Computed values

According to r2SCAN, a (100)-oriented surface of Al2CO in Pna21, no. 33 (remark: on (100), with the saddle 1.48 eV below the gas) has an activation barrier E_a for dissociative adsorption of NH3(g) calculated with the r2SCAN functional of 0.00 eV.
At the r2SCAN level, a (10-10)-oriented surface of Ba3SrGe2 in P-62m, no. 189 (remark: on (10−10), with the saddle 0.17 eV below the gas) shows an activation barrier E_a for dissociative adsorption of NH3(g) calculated with the r2SCAN functional of 0.00 eV.
At the r2SCAN level, a (10-110)-oriented surface of LaZr4C2N3 in R-3m, no. 166 (remark: on (1 0 −1 10), with the saddle 0.39 eV below the gas) shows an activation barrier E_a for dissociative adsorption of NH3(g) calculated with the r2SCAN functional of 0.00 eV.
According to r2SCAN, the (010) surface of Ca3Zn2Ge3 in Cmcm (remark: on (010), N next to Ca, H to Ca and Ge) has an activation barrier E_a for dissociative adsorption of NH3(g) calculated with the r2SCAN functional of 0.09 eV, a r2SCAN activation energy for dissociation of adsorbed NH3 of 0.93 eV, a transition-state (TS) energy for NH3 splitting at the r2SCAN level of 0.09 eV and an energy of dissociatively adsorbed NH3 with adjacent fragments, using the r²SCAN functional of -0.70 eV.
At the r2SCAN level, the (120) surface of La4SnBiON in Pmn21 (remark: on (120), with the saddle 0.16 eV below the gas) shows an activation barrier E_a for dissociative adsorption of NH3(g) calculated with the r2SCAN functional of 0.00 eV.
According to r2SCAN, a (112)-oriented surface of YNi4Zn2 in I4/mmm, no. 139 (remark: on (112), with the saddle 0.04 eV below the gas) has an activation barrier E_a for dissociative adsorption of NH3(g) calculated with the r2SCAN functional of 0.00 eV.
At the r2SCAN level, a (100)-oriented surface of antiferrodistortive EuTiO3 (remark: on (100), with the saddle 0.59 eV below the gas) shows an activation barrier E_a for dissociative adsorption of NH3(g) calculated with the r2SCAN functional of 0.00 eV.
At the r2SCAN level, the (3-2-12) surface of CuSc7S6 in R-3 (remark: on (3−2−12), with the saddle 0.09 eV below the gas) shows an activation barrier E_a for dissociative adsorption of NH3(g) calculated with the r2SCAN functional of 0.00 eV.
At the r2SCAN level, a (112)-oriented surface of TiAl3-type HfGa3 (remark: on (112), N next to Hf, H to Ga and Hf) shows an activation barrier E_a for dissociative adsorption of NH3(g) calculated with the r2SCAN functional of 0.13 eV, a r2SCAN activation energy for dissociation of adsorbed NH3 of 1.17 eV and a transition-state (TS) energy for NH3 splitting at the r2SCAN level of 0.13 eV.
According to r2SCAN, a (130)-oriented surface of ThGeO in Cmcm, no. 63 (remark: on (130), with the saddle 0.09 eV below the gas) has an activation barrier E_a for dissociative adsorption of NH3(g) calculated with the r2SCAN functional of 0.00 eV.
At the r2SCAN level, a (101)-oriented surface of SrCuIn in Pnma, no. 62 (remark: on (101), N next to Sr, H to Cu and Sr) shows an activation barrier E_a for dissociative adsorption of NH3(g) calculated with the r2SCAN functional of 0.17 eV, a r2SCAN activation energy for dissociation of adsorbed NH3 of 0.88 eV, a transition-state (TS) energy for NH3 splitting at the r2SCAN level of 0.17 eV and an energy of dissociatively adsorbed NH3 with adjacent fragments, using the r²SCAN functional of -1.27 eV.
According to r2SCAN, a (100)-oriented surface of ZnTiN2 in Pna21, no. 33 (remark: on (100), with the saddle 1.44 eV below the gas) has an activation barrier E_a for dissociative adsorption of NH3(g) calculated with the r2SCAN functional of 0.00 eV.
At the r2SCAN level, a (310)-oriented surface of Y4GaZrS4 in I4/m, no. 87 (remark: on (310), N next to Y, H to Ga and Y) shows an activation barrier E_a for dissociative adsorption of NH3(g) calculated with the r2SCAN functional of 0.13 eV, a r2SCAN activation energy for dissociation of adsorbed NH3 of 1.06 eV and a transition-state (TS) energy for NH3 splitting at the r2SCAN level of 0.13 eV.
According to the study of a molecule's splitting in DFT (r2SCAN, on a path from the gas that only a learned potential relaxed), a (11-20)-oriented surface of Zn11VO12 in R3, no. 146 (remark: on the Zn5VO6 side of (11−20)) has an activation barrier E_a for dissociative adsorption of NH3(g) calculated with the r2SCAN functional of 0.00 eV.
At the r2SCAN level, a (110)-oriented surface of full-Heusler Co2FeAl (remark: on (110), N next to Co and Fe, H to Fe) shows an activation barrier E_a for dissociative adsorption of NH3(g) calculated with the r2SCAN functional of 0.30 eV, a r2SCAN activation energy for dissociation of adsorbed NH3 of 1.04 eV and a transition-state (TS) energy for NH3 splitting at the r2SCAN level of 0.3 eV.
At the r2SCAN level, a (01-12)-oriented surface of ScTiC2 in R-3m, no. 166 (remark: on the ScTi side of (01−12)) shows an activation barrier E_a for dissociative adsorption of NH3(g) calculated with the r2SCAN functional of 0.00 eV.
According to r2SCAN, a (103)-oriented surface of La4GeN3 in P21/m, no. 11 (remark: on (103), with the saddle 0.41 eV below the gas) has an activation barrier E_a for dissociative adsorption of NH3(g) calculated with the r2SCAN functional of 0.00 eV.
According to r2SCAN, a (113)-oriented surface of SrYZr8C3N7 in P2/m, no. 10 (remark: on (113), with the saddle 0.56 eV below the gas) has an activation barrier E_a for dissociative adsorption of NH3(g) calculated with the r2SCAN functional of 0.00 eV.
According to r2SCAN, a (110)-oriented surface of Heusler Ni2HfGa (remark: on (110), with the saddle 0.57 eV below the gas) has an activation barrier E_a for dissociative adsorption of NH3(g) calculated with the r2SCAN functional of 0.00 eV.
At the r2SCAN level, a (001)-oriented surface of YCu6Al6 in Immm, no. 71 (remark: on the Al side of (001), with the saddle 0.12 eV below the gas) shows an activation barrier E_a for dissociative adsorption of NH3(g) calculated with the r2SCAN functional of 0.00 eV.
According to r2SCAN, a (011)-oriented surface of La2ThTe5 in Pnma, no. 62 (remark: on (011), N next to La, H to La and Te) has an activation barrier E_a for dissociative adsorption of NH3(g) calculated with the r2SCAN functional of 0.42 eV, a r2SCAN activation energy for dissociation of adsorbed NH3 of 1.60 eV and a transition-state (TS) energy for NH3 splitting at the r2SCAN level of 0.42 eV.
At the r2SCAN level, the (121) surface of Ba3PbO in Imma (remark: on (121), with the saddle 0.38 eV below the gas) shows an activation barrier E_a for dissociative adsorption of NH3(g) calculated with the r2SCAN functional of 0.00 eV.
At the r2SCAN level, a (111)-oriented surface of HfSi in Cmcm, no. 63 (remark: on (111), with the saddle 0.02 eV below the gas) shows an activation barrier E_a for dissociative adsorption of NH3(g) calculated with the r2SCAN functional of 0.00 eV.
According to r2SCAN, a (112)-oriented surface of SrAu2Al2 in P4/nmm, no. 129 (remark: on (112), nearest to Al and Au) has an activation barrier E_a for dissociative adsorption of NH3(g) calculated with the r2SCAN functional of 0.14 eV, a r2SCAN activation energy for dissociation of adsorbed NH3 of 0.96 eV, a transition-state (TS) energy for NH3 splitting at the r2SCAN level of 0.14 eV and an energy of dissociatively adsorbed NH3 with adjacent fragments, using the r²SCAN functional of -1.09 eV.
At the r2SCAN level, a (111)-oriented surface of CaLaCoCuGe2N2 in Pmm2, no. 25 (remark: on the second side of (111), with the saddle 0.14 eV below the gas) shows an activation barrier E_a for dissociative adsorption of NH3(g) calculated with the r2SCAN functional of 0.00 eV.
According to r2SCAN, a (001)-oriented surface of La4Au3Ge in Pmm2, no. 25 (remark: on the first side of (001), with the saddle 0.07 eV below the gas) has an activation barrier E_a for dissociative adsorption of NH3(g) calculated with the r2SCAN functional of 0.00 eV.
At the r2SCAN level, the (01-18) surface of SrZr3C2N2 in R-3m (remark: on (01−18), with the saddle 0.53 eV below the gas) shows an activation barrier E_a for dissociative adsorption of NH3(g) calculated with the r2SCAN functional of 0.00 eV.
According to r2SCAN, a (001)-oriented surface of La5NSe4 in I4/m, no. 87 (remark: on (001), with the saddle 0.37 eV below the gas) has an activation barrier E_a for dissociative adsorption of NH3(g) calculated with the r2SCAN functional of 0.00 eV.
According to r2SCAN, a (100)-oriented surface of PrTiO3 in Pnma, no. 62 (remark: on (100), with the saddle 0.56 eV below the gas) has an activation barrier E_a for dissociative adsorption of NH3(g) calculated with the r2SCAN functional of 0.00 eV.
According to r2SCAN, the (103) surface of ThAu2AlSi in P4/nmm (remark: on (103), with the saddle 0.12 eV below the gas) has an activation barrier E_a for dissociative adsorption of NH3(g) calculated with the r2SCAN functional of 0.00 eV.
According to r2SCAN, a (100)-oriented surface of YNi4In in F-43m, no. 216 (remark: on (100), with the saddle 0.29 eV below the gas) has an activation barrier E_a for dissociative adsorption of NH3(g) calculated with the r2SCAN functional of 0.00 eV.
According to r2SCAN, a (010)-oriented surface of CrB-type NbB (remark: on (010), with the saddle 0.66 eV below the gas) has an activation barrier E_a for dissociative adsorption of NH3(g) calculated with the r2SCAN functional of 0.00 eV.